Computed values

Formula; Symmetry; System; Theory; Remark; Result
uncharged 180° DW, SnS-type monolayer GeS; -; at +4% strain along the armchair axis with the other axis held, started between two rows, two walls per 10 cells; GGA-PBEsol; "not checked against measurements; the wall may be at a saddle, and functionals differ widely"; "wall energy (negative if stripes are preferred) 90.88 meV/Å; wall width (from the steepest gradient between rows) 3.7 Å; peak polar displacement between the walls as a share of the uniform layer's 1.01"
Si3Ge (P-4m2) with Tl on 4.17% of the Si sites (1.5×10²¹ cm⁻³); -; ordered alloy, periodic array of neutral dopants, site beside 2 Si and 2 Ge, at the undoped r2SCAN lattice, site symmetry mm2, no spin-orbit coupling; TASK on r2SCAN geometries; "the same calculation in HSE06 missed its lab check; another form is close in energy, and other methods may prefer it"; "calculated change in the band gap (undoped host with as many holes in jellium) 0.034 eV; optical effective mass (undoped host with as many holes in jellium) 0.345 m_e; unscreened plasma energy (undoped host with as many holes in jellium) 2.45 eV"
trinickel silicide; Pm-3m; In substitutional on Ni, rich limits from the elemental reference phases or the onset of spontaneous vacancy formation, neglecting secondary compound phases; r²SCAN; not checked against measurements; "solution energy (Ni-rich, In from bulk In) 1.95 eV; solution energy (Si-rich, In from bulk In) 1.37 eV"
Ir(111) with 0.25 ML of O in fcc hollows, (2×2); -; "band of the bend of IrH bonded to 9 Ir (the higher in wavenumber of 2 such; one mode per cell) at the reacting site after the step Pt(MeCp)Me3 → C9H15Pt* + H* (Pt(MeCp)Me3 dissociates at a C-H bond of the ring's methyl), 1.0 nm² supercell"; GGA-PBEsol; "such values missed their lab check in r2SCAN+rVV10; the product may have lower forms"; harmonic wavenumber 495 cm-1
Si2Cl6* → SiCl2SiCl3* + Cl* on Si-terminated C54-TiSi2(111) with preadsorbed N(CH3)2 at 3.7 nm⁻²; -; 1.36 nm² surface supercell; r2SCAN+rVV10//rev-vdW-DF2; "the same calculation in rev-vdW-DF2 missed its lab check on clean surfaces' barriers; the barrier may be too low, as DFT didn't follow the whole path"; "activation barrier from the adsorbed reactant 1.10 eV; energy of the transition state relative to the gas-phase reactant 0.59 eV"
platinum; Fm-3m; {100}-microfaceted close-packed step (A step) on the (111) surface, Pt atom coordinated by 9 atoms within 3.32 Å, non-reconstructed (112) vicinal with single-height steps separating terraces of width 6.4 Å; GGA-PBEsol; -; "outward displacement from the bulk site (normal to the vicinal surface) 0.02 Å; mean change in its bond lengths from the bulk -0.8 %; centre of its occupied d states (relative to the Fermi level) -2.88 eV"
near-interface carbon interstitial in SiO2/4H-SiC(1-100); -; 1.0 Å into the amorphous SiO2 from interface 2, bonded to 1 C + 1 O at charge +2, bonded to 1 C + 1 O + 1 Si at charge -2; HISS; "one site in one model; includes a wider rearrangement of the stack; the defect moves or rebonds away from this site; not converged with the cell's size; the same calculation in HSE06 missed its lab check"; "effective correlation energy U (charge +1) -0.11 eV; effective correlation energy U (charge 0) 3.98 eV; effective correlation energy U (charge -1) 0.27 eV"
InSb (F-43m) with Zn replacing 3.12% of the In atoms (4.5×10²⁰ cm⁻³); -; without spin-orbit coupling, r2SCAN+rVV10 cell size and shape kept as before doping, periodically spaced neutral dopants; r²SCAN; not checked against measurements; "Fermi level below the valence band edge (undoped host with as many holes in rigid bands) 0.200 eV; density of states at the Fermi level (undoped host with as many holes in rigid bands) 3.6e+21 per eV per cm³"
a-GaZnO (Ga:Zn = 2:1); -; "O atom (bonded to 3 Ga; 3.71 Å from the defect) at an O vacancy holding one H (charge +1; as H on metal; the missing O was bonded to 3 Ga; nearest metals Ga at 1.6 Å, Ga at 2.7 Å, Ga at 3.2 Å, Ga at 3.4 Å and Zn at 3.4 Å)"; r²SCAN; "not checked against measurements; a learned potential made the glass; without the cell's charged background, about 0.2 eV higher per unit of positive charge; with the core hole its sign may differ"; "initial-state O 1s binding-energy shift (relative to its element's mean in the defect-free film) 0.24 eV; initial-state O 1s binding-energy shift (relative to the same atom without the defect) 0.02 eV"
4H-silicon carbide; -; pair made of a Ge substitutional on Si and a B substitutional on C, 4H polytype, charge +1, spin 1, on the hexagonal site of Si and the quasi-cubic site of C, about C1 symmetry, nucleus: B with 3 Si at 1.93 to 2.00 Å and 1 Ge at 2.04 Å, part of the defect and with the most spin; r2SCAN on HSE06 geometries; "the ground state is unsure; in a test radical the isotropic part was over 25% off the all-electron value"; "isotropic ¹¹B hyperfine coupling a 24.8 MHz; axial ¹¹B hyperfine coupling b (A∥ = a + 2b) -8.81 MHz"
HfZrO4; Pc; F on O's site next to F on O's site, polar orthorhombic phase, Hf and Zr in alternate (001) planes, charge -1, spin 1/2, on the O site with 1 Hf and 2 Zr at a mean 2.11 Å and the O site with 1 Hf and 2 Zr at a mean 2.11 Å, about C1 symmetry, nucleus: Zr with 5 O at 2.17 to 2.80 Å and 2 F at 2.20 to 2.32 Å, with the most spin; PBEsol on HSE06 geometries; "not checked against measurements; this charge is never the stable one"; quadrupole coupling eQVzz/h of ⁹¹Zr -16.6 MHz
wurtzite GaN; P63mc; F on N's site next to Zn on Ga's site, in its lowest form at each charge; HSE; not checked against measurements; "transition level above the valence band top at a hydrostatic volume change of -1.5% (+1/-1) 3.167 eV; transition level above the valence band top at -2% biaxial strain in the (001) plane (+1/-1) 3.001 eV; transition level above the valence band top at -1% strain under uniaxial stress along [100] in the most favourable orientation (+1/-1) 3.073 eV; transition level above the valence band top at +1% strain under uniaxial stress along [100] in the most favourable orientation (+1/-1) 3.134 eV"
bare bixbyite In2O3(111); -; ligand transfer O* + SOF2 → O-SOF* + F*, which hands F to a top In atom (originally bonded to 5 O), 1.78 nm² cell; HSE06-D3(BJ)//r2SCAN+rVV10; "not checked against measurements; a ligand has nearly transferred in the adsorbed state"; adsorption energy before reaction (negative if bound) -1.13 eV
third transition state in the aqueous cleavage of the Si-O bond of Si(OH)F2-OH by HF with H3PO4; -; "3 further explicit waters, etchant at 1 mol/L, its parts already together, associative path; at this point: Si-O breaks"; B3LYP-D4/C-PCM; a structure keeps a stray imaginary mode; "Si-O distance (bond to the leaving group) 2.196 Å; magnitude of the imaginary frequency 140 cm-1"
bare (0001) face of beta-Si3N4; -; "surface Si atom (bonded to 3 N, and to F of the adsorbate; 0.4 Å below the adsorbate-free surface's top heavy atom) beside reacted BF3 (split into BF2 (on N and Si) and F (on Si)), areal coverage of 0.67 per square nanometer"; HSE06 ΔSCF on r2SCAN+rVV10 geometries; "its lab check passed, but had no case like this; the surface is metastable, as it has a lower form; other products may be lower"; "core-level Si 2p3/2 binding energy (from the vacuum level of the adsorbate-free surface, calibrated to one measured line) 107.71 eV; core-level Si 2p3/2 binding-energy shift (relative to the substrate's own line) 0.89 eV"
bimolecular gas-phase exchange TaF5 + BBr3 → TaBrF4 + BBr2F; -; -; r2SCAN-D4//ωB97X-D3(BJ); "not checked against measurements; part of the path wasn't followed, so the barrier may be higher"; transition-state enthalpy at 298 K (relative to the separated reactants, singlet path) -7.0 kJ/mol
monoclinic HfO2; P21/c; F on O's site next to Y on Hf's site, charge +1, spin 1/2, on the O site with 3 Hf at a mean 2.08 Å, about C1 symmetry, nucleus: Y with 6 O at 2.15 to 2.40 Å and 1 F at 2.23 Å, part of the defect, 2.4 Å from the atom with the most spin; DD-PBE0 on HSE06 geometries; -; net spin on the atom (in its Voronoi cell) 0.001 electrons
gas-phase ligand exchange TaH3Cp2 + Al(CH3)3 → TaH2(CH3)Cp2 + AlH(CH3)2; -; -; ωB97X-D3(BJ); -; "activation entropy at 298 K and 1 bar (from separated reactants, singlet path) -195.3 J/(mol K); zero-point contribution to the activation enthalpy (from separated reactants, singlet path) 9.0 kJ/mol"
reaction TiI* → Ti* + I* on Al-terminated Al3Ti(110) precovered with 10.7 C per nm²; -; 1.4 nm² surface supercell; RPBE//rev-vdW-DF2; "the surface itself rearranges; the layer has a lower arrangement that the search missed; may include a further rebuilding of the surface"; activation barrier from the adsorbed reactant 0.23 eV
hafnium silicate; I4_1/amd; pair made of a missing O atom and a B substitutional on Si, charge +2, spin 1/2, about Cs symmetry, nucleus: O with 1 B at 1.34 Å and 2 Hf at 2.19 to 2.31 Å, 2.39 Å from the atom with the most spin, mean of 2 alike; HSE; -; "principal ¹⁷O hyperfine value (smallest in size) 6.93 MHz; principal ¹⁷O hyperfine value (middle in size) 7.24 MHz; principal ¹⁷O hyperfine value (largest in size) -28.1 MHz; core-polarization part of the isotropic ¹⁷O hyperfine coupling 9.60 MHz"
gaseous AlMe2Ph; -; name: dimethyl(phenyl)aluminium; binary-encounter-Bethe (BEB) theory on G0W0 levels//ωB97X-D3(BJ); this method missed its lab check; peak total electron-impact ionization cross section 24.2 Å²
silicon; -; pair made of the F interstitial and Te on a lattice site, charge 0, spin 1/2, about C3v symmetry, nucleus: F with 1 Si at 1.72 Å, part of the defect, 6.02 Å from the atom with the most spin; HSE; "the cell is far too small for this state; sensitive to the k-mesh"; "net spin on the atom (in its Voronoi cell) 0.002 electrons; net p spin on the atom (in its PAW sphere) 0.001 electrons"
La on Hf's site in a stack of amorphous HfO2 and amorphous SiO2 between TiN(001) electrodes with 1.7 more O per nm²; -; 8.7 Å from the electrode's outer plane at interface 1 (with the amorphous HfO2) and 3.5 Å from the boundary between the oxides, in the amorphous HfO2, at a site bonded to 7 O, 8.6×10¹³ per cm²; LAK; "one site in one model; includes a wider rearrangement of the stack; a lone defect's would differ; not checked against measurements"; formation energy at the electrode's Fermi level (against double hcp La and hcp Hf) -0.42 eV
PtSi; Pnma; free-standing 1.45 nm thick (010) film, 8 atomic layers, 300 K, current along [001]; PBEsol on rescaled r2SCAN geometries; not checked against measurements; "ballistic conductance per width 6.37 G₀/nm; ballistic conductance per cross-sectional area 0.343 ×10¹⁵ S/m²; ratio to the bulk's ballistic conductance per area 0.862; ratio to the bulk's conductivity (at the same constant relaxation time) 0.484"